Calculated properties

hybrid DFT (HSE06) run on α-osmium tetraphosphide in P2₁/c, #14, Mn atom occupying an Os lattice site, 1 of 6 replaced finished: total spin moment m_s of the cell = 1 μB, maximum local spin moment = 1.155 μB
HSEsol run on Nb2Mn3Pt in R-3m, Ni substituting for Pt, 1 in 4 finished: DOS within ~0.4 eV of E_F = 0.556 states/eV per atom
r2SCAN+SOC run on Zr3Pt2PdZn3 in P31m finished: DOS within ~0.4 eV of E_F = 0.576 states/eV per atom
DFT (r2SCAN) run on Co₃IrZr₂ in R3̄m, #166 finished: DOS within ~0.4 eV of E_F = 1.165 states/eV per atom
DFT-PBEsol run on AlAgAu₄Mg₂ in R3̄m, #166 finished: DOS within ~0.2 eV of E_F = 0.259 states/eV per atom
DFT-PBEsol run on Cu₂AgPS₄ in Pmn2₁, #31, Pt atom occupying a Cu lattice site, 1 of 8 replaced finished: total spin moment m_s of the cell = 0.901 μB, maximum local spin moment = 0.244 μB
hybrid DFT (HSE06) run on Mg2YCu2Ge2 in R-3m, Si substituting for Ge, 1 in 14 (remark: doubtful: it includes the strain energy of another functional's geometry) finished: ΔE_sub = 0.08 eV
MACE-MPA-0 (machine-learned potential) run on FeRh2Ge in I4/mmm finished: volume per atom = 13.8 Å^3/atom
hybrid DFT (HSE06) run on Hf₂CSn in R3̄m, #166 finished: DOS within ~0.4 eV of E_F = 0.377 states/eV per atom
vdW-DF-cx run on Cu₂Ti₃O in P4₁32, #213 finished: DOS within ~0.4 eV of E_F = 0.938 states/eV per atom
hybrid DFT (HSE06) run on NiScP in Pnma, #62 finished: DOS within ~0.4 eV of E_F = 0.101 states/eV per atom
hybrid DFT (HSE06) run on Ag₂KRbTe₂ in P3̄m1, #164, Pb atom occupying an Ag lattice site, 1 of 8 replaced finished: theoretical largest E_g near the Fermi energy = 0.500 eV, theoretical HOMO-LUMO gap = 0.500 eV, total spin moment m_s of the cell = 1 μB, maximum local spin moment = 0.350 μB